Within ωB97X-D3(BJ), the gas-phase insertion InF3 + SiF2 → In(SiF3)F2 is found to have a partial charge on the product's indium atom (Hirshfeld scheme) of 0.73 e and a partial charge on the product's silicon atom (Hirshfeld scheme) of 0.49 e.